Computed values

formula; system; theory; remark; wall energy [mJ/m²]
the 180° domain wall on (100) in polar orthorhombic (Pca21) Hf0.5Zr0.5O2; with the tetragonal pattern kept and the polar layers shifted by half a cell, cations ordered in planes that alternate along c; r2SCAN+rVV10; "not checked against measurements; the functionals may have ended in unlike forms of the wall"; 434.1